First-principles data

A neutral K vacancy (V_K) (11-fold site) in K3P [P6_3/mmc] (24-atom host supercell) was studied in SCAN (remark: doubtful), where its net spin moment of the cell equals 1 μB.
Within PBE, Cd substituting for Ga in GaAl3O6 [R3] (1 in 4) is found to have a net spin moment of the cell of 1 μB and a largest spin moment on one atom of 0.103 μB.
A neutral W-on-Te antisite (site 1 of 4) in W3MoSe4Te4 [P3m1] (36-atom cell) was studied in PBE (remark: doubtful), where its net spin moment of the cell equals 0.225 μB and its largest spin moment on one atom equals 0.105 μB.
Within r2SCAN+rVV10, a neutral Sc vacancy (V_Sc) (site 2 of 2) in GaSc3O6 [R-3] (40-atom host supercell) is found to have a net spin moment of the cell of 3 μB and a largest spin moment on one atom of 0.684 μB.
Within HSE06, I substituting for Te (site 1 of 3) in a sheet of Sb4S3Te3 (1 in 6) (remark: doubtful) is found to have a net spin moment of the cell of 0.000 μB and a largest spin moment on one atom of 0.000 μB.
Within optB86b-vdW, the neutral Al self-interstitial (Al_i) in Al2S3 [R-3c] (30-atom host supercell) (remark: doubtful) is found to have a net spin moment of the cell of 0.000 μB and a largest spin moment on one atom of 0.000 μB.
A neutral Al vacancy (V_Al) (site 1 of 2) in rhombohedral Al4C3 (28-atom host supercell) was studied in LDA (remark: doubtful), where its net spin moment of the cell equals 0.008 μB and its largest spin moment on one atom equals 0.001 μB.
A neutral Cs vacancy in cubic perovskite CsCdF3 [Pm-3m] (40-atom cell) was studied in PBE (remark: doubtful), where its net spin moment of the cell equals 0.244 μB and its largest spin moment on one atom equals 0.009 μB.
Within PBEsol, W-site In (In_W) in a sheet of WSeTe (substituted fraction x = 1/12) (remark: doubtful) is found to have a net spin moment of the cell of 0.988 μB.
The neutral N self-interstitial (N_i) in zincblende GaN (32-atom host supercell) was studied in LDA, where its net spin moment of the cell equals 1 μB and its largest spin moment on one atom equals 0.153 μB.
Within r2SCAN, Be substituting for B (site 1 of 2) in BN [P3m1] (under +1% of biaxial strain in the (0001) plane, 25% Be) (remark: doubtful: the moment doesn't fit the electron count, so bands are partly filled on this k-mesh) is found to have a net spin moment of the cell of 0.889 μB and a largest spin moment on one atom of 0.599 μB.
Within r2SCAN+rVV10, Se-site Cl (Cl_Se) in sulvanite-type Cu3VSe4 (substituted fraction x = 1/16) is found to have a net spin moment of the cell of 1 μB and a largest spin moment on one atom of 1.170 μB.
The neutral H interstitial (H_i) in MnS [R-3m] (28-atom host supercell) was studied in r2SCAN, where its net spin moment of the cell equals 1 μB and its largest spin moment on one atom equals 4.295 μB.
N-site Se (Se_N) (next to 6 Al) in ordered Al0.75Ga0.25N [Pm-3m] (substituted fraction x = 1/16) was studied in r2SCAN+D3(BJ) (remark: doubtful), where its net spin moment of the cell equals 0.344 μB and its largest spin moment on one atom equals 0.025 μB.
Mo-site Cr (Cr_Mo) in WMoS2Te2 [P-6m2] (-1.6% biaxial strain in the (0001) plane (indexed on the ordered cell), 1 in 4) was studied in rVV10 (remark: doubtful), where its net spin moment of the cell equals 0.369 μB and its largest spin moment on one atom equals 0.742 μB.
Within rSCAN, Ga substituting for Si (site 2 of 2) in kyanite (Al2SiO5) [P-1] (1 in 4) is found to have a net spin moment of the cell of 1 μB and a largest spin moment on one atom of 0.411 μB.